orthorhombic NiSi (space group Pnma), iodine interstitial defect, I kicks out one Si and occupies its site, I2 partial pressure of 1 bar, neglecting compound formation; r²SCAN+rVV10 on rescaled r²SCAN geometries (remark: not checked against measurements; the lowest interstitial has a host atom off its site, which may take a high barrier to reach; the small cell strains the interstitial, raising its energy); log₁₀ solubility of I (I/host atomic ratio) at 100 °C -96.1; log₁₀ solubility of I (I/host atomic ratio) at 400 °C -55.4; log₁₀ solubility of I (I/host atomic ratio) at 800 °C -36.5
V_C near the interface of SiO2 on the polar faces of 4H-SiC, model 3, depth 5.8 Å in 4H-SiC from interface 2, C-face (000-1) 4H-SiC/SiO2, 4-fold Si-coordinated site; HSE (remark: one site in one model); net spin moment, q = +1 1 Bohr magnetons; d_min(Si–Si) across the vacancy, q = +1 2.85 Å; Hirshfeld spin population of the most spin-polarized atom, Si, charge state +1 0.18 Bohr magnetons
diamond cubic Si, titanium interstitial defect, charge 0, spin 1, about C3v symmetry, nucleus: Si with 4 Si at 2.34 to 2.35 Å, 4.52 Å from the atom with the most spin, mean of 6 alike; HSE (remark: the ground state is unsure; the isotropic part lacks core polarization); isotropic hyperfine interaction with the ²⁹Si nucleus -5.10 MHz; A_dip(²⁹Si) (A∥ = A_iso + 2A_dip) -0.18 MHz
amorphous HfO2 on amorphous Al2O3, O atom (bonded to 3 Hf at 2.05 to 2.14 Å; 5.1 Å from the defect's centre; 5.8 Å into the amorphous HfO2 from the other interface) at an O vacancy (charge 0; 5.1 Å into the amorphous HfO2 from the interface) in a stack; r²SCAN ΔSCF on HSE06 geometries (remark: atoms' shifts narrowly missed their lab check; one small model of the interface); O 1s binding energy shift relative to the average inside the defect-free amorphous HfO2 -0.42 eV